First-principles data

We ran DFT-r2SCAN on V4InGeC2 (P-6m2) and found that its N(E_F) is 0.52 per eV per atom. We ran r2SCAN+rVV10 on hexagonal Ho₆FeBi₂ (#189) and found that its ε_2 at 3 eV excluding the intraband (Drude) term is 13 and its ε_2 at 5 eV excluding the intraband (Drude) term is 8.0.